First-principles data

compound & space group & functional & remark & result \\
\hline
cubic ordered Hf$_{0.5}$Ti$_{0.5}$F$_{3}$ & #225 & SevenNet-l3i5 (machine-learned potential) & doubtful: the cell is unstable against strain in DFT & bulk modulus 43 GPa \\
InAl4Sb2As3 & I-4m2 & DFT-PBEsol & - & lowest optical phonon at the zone centre (negative if imaginary) 48.86 cm⁻¹ \\